Relaxed structures from a DFT study of the gas-phase reaction Mo(N(CH3)2)4 + Si(NH2)4 → Mo(N(CH3)2)3(NH2) + Si(NH2)3(N(CH3)2); second reactant: a molecular model of an amino group, surface modeled: silicon nitride

They can include metastable forms and fragments. Learned potentials proposed many of the starting structures.

A free molecule (6 C, 20 H, 1 Mo and 4 N atoms, singlet), relaxed in ωB97X-D3(BJ):
31
pbc="F F F"
Mo 0.048 -0.592 -0.13
C 1.746 -0.521 2.308
H 2.385 -1.408 2.488
H 0.75 -0.724 2.731
H 2.189 0.326 2.867
N 1.633 -0.214 0.892
C 2.927 0.021 0.274
H 2.802 0.219 -0.802
H 3.604 -0.849 0.388
H 3.433 0.896 0.726
C -2.824 -0.7 0.603
H -2.728 -1.542 -0.099
H -3.479 0.066 0.142
H -3.336 -1.07 1.512
N -1.508 -0.169 0.923
C -1.575 0.977 1.813
H -0.564 1.373 1.995
H -2.195 1.793 1.392
H -2.014 0.699 2.791
C 0.46 1.915 -1.685
H -0.39 2.626 -1.711
H 1.1 2.134 -2.562
H 1.048 2.117 -0.777
N 0.013 0.533 -1.694
C -0.818 0.226 -2.846
H -0.254 0.352 -3.79
H -1.162 -0.819 -2.794
H -1.709 0.883 -2.903
N 0.04 -2.473 -0.64
H 0.591 -2.852 -1.402
H -0.213 -3.225 -0.008

The products' complex (8 C, 32 H, 1 Mo, 8 N and 1 Si atoms, singlet), relaxed in ωB97X-D3(BJ):
50
pbc="F F F"
Mo -0.56 0.797 0.113
C 1.229 -4.523 -0.028
H 1.281 -4.819 -1.086
H 0.302 -4.948 0.403
H 2.084 -4.996 0.494
N 1.258 -3.078 0.099
C 1.184 -2.621 1.473
H 2.077 -2.93 2.051
H 1.09 -1.529 1.522
H 0.298 -3.043 1.985
C 0.518 2.992 -1.556
H 1.256 2.999 -0.736
H -0.163 3.855 -1.402
H 1.065 3.171 -2.503
N -0.19 1.73 -1.58
C -1.232 1.682 -2.588
H -1.78 0.728 -2.522
H -0.81 1.749 -3.609
H -1.967 2.504 -2.467
C 1.943 1.259 1.813
H 2.388 1.479 0.832
H 2.214 2.1 2.479
H 2.431 0.353 2.231
N 0.504 1.135 1.716
C -0.102 1.115 3.04
H 0.277 0.265 3.643
H 0.119 2.043 3.604
H -1.192 1.012 2.96
C -2.065 3.104 1.275
H -2.653 3.138 2.214
H -1.023 3.359 1.515
H -2.47 3.891 0.61
N -2.129 1.791 0.654
C -3.499 1.437 0.325
H -4.126 1.352 1.235
H -3.973 2.201 -0.323
H -3.531 0.478 -0.21
N 0.054 -2.044 -2.431
H -0.821 -1.629 -2.142
H -0.071 -2.793 -3.093
Si 1.342 -2.098 -1.308
N 2.652 -2.708 -2.235
H 2.815 -2.4 -3.18
H 3.487 -3.055 -1.793
N -1.405 -0.978 0.1
H -2.279 -1.104 0.6
H -0.944 -1.877 0.03
N 1.436 -0.463 -0.691
H 1.45 0.219 -1.445
H 2.231 -0.3 -0.088

An intermediate (8 C, 32 H, 1 Mo, 8 N and 1 Si atoms, singlet), relaxed in ωB97X-D3(BJ):
50
pbc="F F F"
Mo -0.074 0.343 -0.271
C -1.2 -1.568 -2.394
H -0.124 -1.697 -2.577
H -1.678 -1.271 -3.35
H -1.621 -2.557 -2.126
N -1.428 -0.592 -1.346
C -2.835 -0.554 -0.992
H -3.467 -0.377 -1.885
H -3.186 -1.511 -0.546
H -3.027 0.255 -0.274
C 0.85 0.761 -3.155
H 1.528 0.092 -3.723
H 0.963 1.775 -3.587
H -0.182 0.442 -3.333
N 1.16 0.77 -1.734
C 2.428 1.451 -1.537
H 2.673 1.54 -0.471
H 2.406 2.477 -1.955
H 3.26 0.915 -2.037
C 2.1 -1.853 0.123
H 2.101 -2.176 -0.931
H 2.744 -0.968 0.178
H 2.572 -2.653 0.725
N 0.733 -1.575 0.573
C -0.027 -2.814 0.391
H 0.333 -3.613 1.067
H -1.097 -2.675 0.577
H 0.074 -3.185 -0.641
C -1.604 2.745 -1.117
H -1.094 3.683 -1.418
H -2.647 3.01 -0.85
H -1.636 2.083 -1.993
N -0.917 2.099 -0.015
C -0.913 2.919 1.174
H -0.309 3.841 1.048
H -0.529 2.368 2.045
H -1.941 3.246 1.432
N 1.401 0.658 1.48
H 2.368 0.485 1.25
H 1.342 1.533 1.984
Si 0.496 -0.66 2.324
N -1.166 -0.42 1.699
H -1.762 -1.202 1.477
H -1.695 0.274 2.207
N 1.185 -2.005 3.145
H 1.27 -2.021 4.147
H 1.517 -2.847 2.707
N 0.182 0.374 3.771
H -0.521 0.03 4.415
H 0.995 0.626 4.321
